Calculated properties

We ran r²SCAN on ZrBeB in No. 187 and found that its volume is 11.8 Å3/atom. We ran G₀W₀@r²SCAN on C₄H₄BBr in No. 18 and found that its calculated difference between the direct and fundamental G0W0 band gaps without excitonic effects is 0.05 eV. We ran r²SCAN+rVV10, for the best-conducting or the mean polarisation on K₂Cu₃Se₃ in No. 193 and found that its energy of the first plasmon for the polarisation of highest conductivity or averaged over polarisations is 1.78 eV. When MgRh₃Zn₂ in No. 164 is calculated with GGA-PBEsol, the mass density is 9.47 g/cm^3, the energy above the convex hull of competing phases is -2 meV/atom and the density of states at the Fermi level is 0.58 per eV per atom. We ran HSE on Zn₂Si₁₅P₂S in No. 115 and found that its n-type Fermi surface complexity factor Nv*K* from HSE06 is 1.8, its effective mass m* of electrons along the axis of smallest mass from the HSE06 hybrid functional is 0.22 m₀, its me* (HSE06, heaviest direction) is 36.35 m₀, its min[E_CB2(k) − E_CB1(k)] for k near the CBM (HSE06) is 0.06 eV, its assured electron Fermi-surface complexity factor Nv*K* at the HSE06 level is 1.8 and its assured DOS mass md* for electrons from HSE06 is 0.49 m₀. When CoOs₂As₄P₂(203̄) surface in No. 2 (no spin) is calculated with r²SCAN, the surface energy σ is 1.43 J m-2. We ran r²SCAN+rVV10 on HgTe6 in C2 and found that its r2SCAN phonon thermal conductivity in the a direction at 300 K from Boltzmann transport theory is 0.56 W m⁻¹ K⁻¹, its κph(300 K) parallel to b from the Peierls–Boltzmann equation at the r²SCAN level is 0.48 W m⁻¹ K⁻¹, its c-axis phonon thermal conductivity κph at T = 300 K (Boltzmann transport equation, r²SCAN meta-GGA) is 0.66 W m⁻¹ K⁻¹, its Λ50 at 300 K (phonon BTE, r2SCAN) is 17.8 nm, its average lattice thermal conductivity κL at 300 K without isotope scattering (Boltzmann transport equation, r2SCAN) is 0.57 W m⁻¹ K⁻¹ and its Γ_4ph/Γ_total of heat-carrying phonons at 300 K (r2SCAN, BTE) is 19.2 %. We ran HSE on GaSiPN₄ in No. 148 and found that its calculated minimum direct energy gap is 5.64 eV.